Within r2SCAN+rVV10//rev-vdW-DF2, the reaction CNH* → CN* + H* on Al-terminated D023-ZrAl3(110) (remark: not checked against measurements) is found to have a reaction energy for separately adsorbed reactants and products of -0.40 eV. Within LAK ΔSCF on r2SCAN geometries, a Zn atom (neighbours O at 2.03, 2.07, 2.19 and 2.21 Å; H at 1.65 Å; nearest metal Zn at 3.07 Å; 1.65 Å from the defect) at two interstitial H from a split H2 (charge 0; as one H on metal and a hydroxyl; the metals nearest to either H are Zn at 1.6 Å, Zn at 2.4 Å, In at 2.5 Å, Zn at 2.6 Å and In at 2.7 Å) in amorphous In-Zn oxide (In:Zn = 2:1) (remark: not checked against measurements; a learned potential made the glass) is found to have a Zn 2p chemical shift in binding energy, referenced to the average of all Zn sites in the defect-free film of 0.05 eV. Within r2SCAN+rVV10, the band of the O-H stretch of hydrogen-bonded OH bonded to Si (the lower in wavenumber of 2 such; one mode per cell) at the reacting site after the step O-SiMe3* + SiH(NMe2)3 → O-SiH(NMe2)2* + SiMe3(NMe2) (earlier: SiMe3(NMe2) binds at O-H and loses NMe2 as HNMe2) on α-cristobalite SiO2(101) surface with 4.9 single silanol groups per nm² (1.6 nm² cell) (remark: such values missed their lab check in r2SCAN+rVV10; the product may have lower forms) is found to have an ω_harm of 2756 cm⁻¹ and a harmonic frequency with H replaced by D of 2026 cm⁻¹. Within DD-PBE0 on HSE06 geometries, N on O's site next to interstitial Ga in β-Ga2O3 in C2/m (charge +1, spin 1/2, on the O site with 3 Ga at a mean 1.87 Å, about Cs symmetry) (remark: this charge is never the stable one) is found to have a net spin magnetization summed over all Ga sites of 0.51 electrons, a net spin magnetization summed over all N sites of 0.00 electrons and a net spin magnetization summed over all O sites of 0.49 electrons. Within r²SCAN, Sc at the Σ7 symmetric tilt grain boundary of bcc Mo with boundary plane (321) and tilt axis [-111] (substituting for Mo 3.6 Å from the boundary plane, one solute atom per 0.93 nm²) (remark: this method missed its lab check) is found to have an impurity segregation energy with respect to the substitutional position in bulk Mo (negative = attractive) of 0.04 eV. Within ωB97M-V/SMD//B3LYP-D4, the fourth transition state in the aqueous cleavage of the Si-N bond of Si(NH2)(OH)2-N(SiH3)2 (a cluster model of silicon nitride) by HO2⁻ (keeping its O-O bond) (3 further explicit waters, etchant at 1 mol/L, associative path; at this point: H transfer) is found to have a WBI(Si–N_leaving) of 0.41, an IAO partial charge of the central Si of 1.76 e and a charge of the departing N atom in the intrinsic atomic orbital basis of -1.17 e. The O-Ge pair (O_i–Ge_La) in hexagonal lanthanum oxide (charge -1, C1 but nearly Cs symmetry) was studied in HSE06 at r2SCAN's lattice (remark: the structure may be metastable in r2SCAN; the structure changed as it relaxed), where its oxygen–germanium bond distance in the defect center equals 1.734 angstrom. Vanadium (V, which isn't a vacancy) on Si's site in HfSiO4 in I41/amd (with the pure elements as reservoirs) was studied in HSE06 (remark: a hybrid suits this metal reservoir poorly; not checked against measurements), where its defect formation energy E^f for a mid-gap Fermi level equals 1.82 eV, its lowest-formation-energy charge state at midgap equals 0.00 e, its formation energy in the +1 charge state with the Fermi level at the valence band maximum equals -1.40 eV, its formation energy in the 0 charge state with the Fermi level at the valence band maximum equals 1.82 eV, its formation energy in the -1 charge state with the Fermi level at the valence band maximum equals 6.07 eV and its formation energy in the -2 charge state with the Fermi level at the valence band maximum equals 12.66 eV.